Simulation summary

## Zr5Te6 (P-3m1), Mg substituting for Zr (site 1 of 4), 1 in 15
LDA results
remark: doubtful: it includes the strain energy of another functional's geometry
substitution energy: 2.18 eV

## ordered Ba0.5Sr0.5Zr0.5Ti0.5O3 (No. 216)
SevenNet-0+D3(BJ) (machine-learned potential) results
energy of formation: -3.29 eV per atom

## ScRu2Bi (No. 225)
r2SCAN results
volume: 16.9 Å³ per atom

## InGaAl4P2As4 (No. 12)
HSE06 results
remark: doubtful: it includes the strain energy of another functional's geometry
energy of formation: -0.20 eV per atom

## ZrCuGaGe (P4/nmm)
r²SCAN+SOC results
density of states within about 0.4 eV of the Fermi level: 0.466 states/eV per atom

## HfZr2TiO8 (Imm2), (010) surface, 10.1 Å film
HSE06 results
remark: doubtful: a label or description may not fit the structure that was computed
calculated smallest direct gap: 3.811 eV

## (110) YbHg surface (No. 221), 10.4 Å film
HSE06 results
remark: doubtful: it includes the strain energy of another functional's geometry
surface energy: 0.69 J/m²

## Sn2PtSe6 (R-3), sheet, 1 layer
HSE06 results
remark: doubtful
hole mass (harmonic mean over directions): 0.641 m_e